Computed values

Compound  Space group  Case  Method  Remark  Result
Si(100)-(2×1), with one OH and one H on each dimer, and every OH on the same side of the row  -  reaction O-H* + O-Sn(NMe2)3* → (O)2Sn(NMe2)2* + HNMe2 (later ligand exchange; following O-H* + Sn(NMe2)4 → O-Sn(NMe2)3* + HNMe2; the grafted Sn is bonded to one O of the surface), 1.18 nm² cell  r2SCAN+rVV10  -  change in the cell's outward dipole (at the transition state, from the surface before the step) 0.28 e Å; Hirshfeld charge of the reacting O atom (at the transition state) -0.39 e; Hirshfeld charge of the reacting H atom (at the transition state) 0.07 e; Hirshfeld charge of the reacting Sn atom (at the transition state) 0.73 e; Hirshfeld charge of the reacting N atom (at the transition state) -0.08 e
heavily doped Ge (Fd-3m) with O substituting for 0.781% of the host atoms (3.4×10²⁰ cm⁻³)  -  periodic array of neutral dopants, at the undoped r2SCAN lattice, site symmetry mm2, no spin-orbit coupling, conduction band edge taken at L  TASK on r2SCAN geometries  not checked against measurements; another form is close in energy, and other methods may prefer it; its carriers are neither clearly free nor bound; the valence band edge is ill-defined  calculated mean energy of the impurity band in the gap (above the valence band edge) 0.21 eV; calculated bottom of the impurity band in the gap (above the valence band edge) -0.04 eV; calculated top of the impurity band in the gap (above the valence band edge) 0.46 eV; filling of the impurity band in the gap 3 %; share on O of the impurity band in the gap 3 %; share on O's neighbors of the impurity band in the gap 37 %
C1 Mo2  Pbcn  vacancy-mediated migration of Si, on Mo's site, paired with a vacancy of Mo, axes a < c < b  optB86b-vdW on r2SCAN geometries  not checked against measurements  solute-vacancy binding energy (positive if they attract) 0.68 eV
LaF3(0001)  -  ligand transfer F* + BCl3 → Cl* + BFCl2, which hands Cl to a top La atom (originally bonded to 9 F; already with 1 Cl in place of as many F), 1.33 nm² cell  r2SCAN+rVV10  this method missed its lab check on barriers; a lower path may exist; other bonds change too  activation barrier (from the adsorbed state) 0.54 eV; transition-state energy (relative to the separated reactants) -0.74 eV; reverse barrier (from the adsorbed products) 0.41 eV
Si substitutional at the Sn site of freestanding single-layer SnO  -  -  rev-vdW-DF2  the same atoms are lower as another defect; an unsure charge correction; such values missed their lab check  transition level above valence band (-1/-2) 3.33 eV; transition level below conduction band (-1/-2) -0.28 eV; transition level relative to the vacuum level (-1/-2) -2.26 eV
pristine GaN(10-10)  -  ordered monolayer of the phosphonic acid C12H27O3P (R-PO(OH)2 → RPO3H* + H*, R = dodecyl, H* on a surface anion), 2.43 molecules per nm², 2 per cell  rev-vdW-DF2  this kind of calculation missed its lab check; protons moved, so the layer isn't quite the equation's product  monolayer thickness (from the uncoated surface's top atom to the molecules', not counting H) 9.3 Å
hydroxylated α-cristobalite SiO2(101) (single silanols, 4.9 OH/nm²)  -  gain peak (mostly the antisymmetric deformation of CH3 bonded to C) in the infrared difference spectrum (after less before, reacting groups only, field normal to the surface, 20 cm-1 line width) of the step O-H* + Hf(MeCp)2Me(OMe) → O-Hf(MeCp)Me(OMe)* + MeCpH, 1.6 nm² cell  r2SCAN+rVV10  not checked against measurements; the product may have lower forms  infrared intensity gained (per cell, as that of one line of the same height) 5.7 km/mol
4H-SiC  -  (Sc_Si + v_C) complex, 4H polytype, charge -1, on the C site with 4 Si at 1.88 to 1.90 Å and the Si site with 4 C at 1.88 to 1.89 Å, atom: C with 3 Si at 1.82 to 1.84 Å and 1 Sc at 2.15 Å, 2.1 Å from the defect  PBEsol ΔSCF on r2SCAN geometries  such values missed their lab check; the ground state's spin is unsure  core-level C 1s binding-energy shift (relative to the same site in the perfect crystal) -1.28 eV; core-level C 1s binding-energy shift (relative to the mean over C's sites in the perfect crystal) -1.31 eV
Ru(0001), with a full layer of H in fcc hollows  -  surface Ru atom (bonded to 3 H and 9 Ru, and to Al of the adsorbate; 0.1 Å above the adsorbate-free surface's top heavy atom) beside intact adsorbed Al(NMe2)3, coverage 0.99 per nm²  PBEsol ΔSCF on r2SCAN+rVV10 geometries  its lab check passed, but had no case like this; a bond of the surface opens  core-level Ru 3d5/2 binding energy (from the Fermi level, calibrated to one measured line) 279.81 eV; core-level Ru 3d5/2 binding-energy shift (relative to the substrate's own line) -0.18 eV
clean hexagonal La2O3(0001)  -  O atom (bonded to C, and to 2 La of the surface) of intact adsorbed HCOOH, coverage 0.83 per nm²  HSE06 ΔSCF on r2SCAN+rVV10 geometries  its lab check passed, but had no case like this; at best metastable, as a reacted form is lower; a bond of the surface opens; a little less sure, as it converged slowly  core-level O 1s binding energy (from the vacuum level of the adsorbate-free surface, calibrated to one measured line) 535.14 eV
hydroxylated anatase TiO2(001), with 4.7 terminal OH per nm²  -  reaction OH* + EtOH → OEt* + H2O (surface group's replacement), 1.28 nm² cell  r2SCAN+rVV10  -  H-O distance at the transition state (a bond that the reaction forms) 1.24 Å; Ti-O distance at the transition state (a bond that the reaction forms) 1.95 Å; O-H distance at the transition state (a bond that the reaction breaks) 1.17 Å; Ti-O distance at the transition state (a bond that the reaction breaks) 2.47 Å; lower bound on the transition state's imaginary frequency 675 cm-1
PH adsorbed on Al/Cu-terminated η2-CuAl(001) (axes b < c < a)  -  -  optB88-vdW//rev-vdW-DF2  the same calculation in rev-vdW-DF2 missed its lab check  formation energy (against PH3(g) and H2(g)) -1.10 eV
rhombohedral BaTiO3  -  Pt_Ba center, in the growth that favours it most, with chemical potentials relative to the elements of 0 eV for Pt and -5.79 eV for Ba  r2SCAN with HSE06 band edges  not checked against measurements  formation energy with Fermi level at valence band top (charge +5) -3.37 eV; formation energy with Fermi level at valence band top (charge +2) -0.96 eV; formation energy with Fermi level at valence band top (charge +1) 0.60 eV; formation energy with Fermi level at valence band top (charge 0) 2.35 eV; formation energy with Fermi level in mid gap 2.35 eV
SiH4 adsorbed on Si-terminated TaSi2(10-12) precovered with 6.5 I per nm²  -  1.53 nm² cell  r2SCAN+rVV10//rev-vdW-DF2  the search may have missed a lower arrangement of the layer; a rough estimate, and no saddle; the path's top lies elsewhere  energy to press the molecule through the layer, relative to the gas 1.29 eV
In-Ga-O in the amorphous phase (In:Ga at. ratio 1:1)  -  O atom (bonded to 2 In and 1 Ga at 1.85 to 2.26 Å), defect-free, quenched sample 8  r2SCAN  such values missed their lab check; a learned potential made the glass; the sign means little, as η is near 1  quadrupole coupling C_Q of ¹⁷O 2.85 MHz; field-gradient asymmetry η 0.94
Mg1 Se2 Zn1  P-4m2  As_Zn center, an ordered alloy  DD-RSH-CAM  -  zero phonon line (hole capture at charge 0) 2.30 eV; relaxation energy (hole capture at charge 0) 1.07 eV; mean phonon energy (hole capture at charge 0) 17 meV; lower bound on the Huang Rhys factor (hole capture at charge 0) 62.6; classical barrier to nonradiative capture (hole capture at charge 0) 0.36 eV; emission peak if radiative (hole capture at charge 0) 1.24 eV